DFT-r2SCAN gives Y3Ga3Ge2 [Cmcm] a color coordinate L* of 76, a redness (a*) of 1, a b* value of 1 and a C*_ab of 1.
DFT-r2SCAN predicts that Ba₂Rh₂Ge [#15] has a color coordinate L* of 75, a redness (a*) of 1, a b* value of 2 and a C*_ab of 2.